Calculated properties

[DFT (r2SCAN)] interstitial B near the interface of HfO2/SiO2 on Si(001) (model 2), 0.0 Å into the amorphous SiO2 from interface 3, the second interface of SiO2 with HfO2, bonded to 2 O at charge +3, bonded to 2 Hf + 1 O at charge -1 (remark: one site in one model; one charge is only metastable; a lower electronic state wasn't relaxed; the same calculation in HSE06 missed its lab check): transition level above valence band of Si (0/-1) = 1.48 eV
[DFT (r2SCAN)] interstitial H near the interfaces of the Hf0.5Zr0.5O2/SiO2/Si(001) structure, interface 1: SiO2/top Si(001) face, depth into amorphous SiO2: 0.7 Å, bonded neighbors: 2 Si (charge +1), 1 Si (charge -1) (remark: one site in one model; a metastable level in HSE06; its rebonding leaves an atom further out short of a bond; its depth differs with its charge; the same calculation in HSE06 missed its lab check): transition level above valence band of Si (+1/0) = 0.51 eV
[HISS] H_i close to the Si(001)–Al2O3 boundary, Δz = 3.7 Å into Si from interface 1 (top (001) face, Si against Al2O3), 2 Si bonded in the +1 state, 1 Si in the -1 state (remark: one site in one model; the same calculation in HSE06 missed its lab check): transition level above valence band of Si (0/-1) = 1.12 eV
[hybrid DFT (HSE06)] normal Si-Si bond with added fluorine near the Si(001)/SiO2 interface in model 2, distance from interface 1 into the Si: 1.9 Å (remark: one site in one model; a metastable level; this method missed its lab check): transition level above valence band of Si (+1/0) = 1.06 eV
[HISS] Si vacancy with added 2 H near the interface of Si4O5N2 on Si(001), distance from interface 1 into the Si: 1.0 Å (remark: one site in one model; one charge is only metastable; the same calculation in HSE06 missed its lab check): transition level above valence band of Si (+2/+1) = -0.08 eV, transition level above valence band of Si (-1/-2) = 1.88 eV
[HISS] H_i close to the Si(111)–Si3N4 boundary, bonded to 1 N (charge +1) or 1 Si (charge -1), 0.3 Å into Si from interface 1 (remark: one site in one model; one charge is only metastable; its depth differs with its charge; the same calculation in HSE06 missed its lab check): transition level above valence band of Si (+1/0) = 1.78 eV, transition level above valence band of Si (+1/-1) = 1.72 eV
[DFT (r2SCAN)] N-site dangling bond with two Si back-bonds occupied by O instead of N, near the Si2N2O/Si(001) interface, d_int = 0.4 Å (in a-Si2N2O, from interface #1) (remark: one site in one model; a metastable level in HSE06; the same calculation in HSE06 missed its lab check): transition level above valence band of Si (+2/+1) = 0.26 eV
[hybrid DFT (HSE06)] O vacancy with 2 N in place of 2 O beside it near the interface of HfO2 on Si(001), 0.3 Å into amorphous HfO2 from interface 1, the upper Si(001) face against HfO2 (remark: one site in one model; one charge is only metastable; the defect moves or rebonds away from this site; includes a wider rearrangement of the stack; its rebonding leaves an atom further out short of a bond; this method missed its lab check): transition level above valence band of Si (0/-1) = 3.16 eV, transition level above valence band of Si (0/-2) = 2.02 eV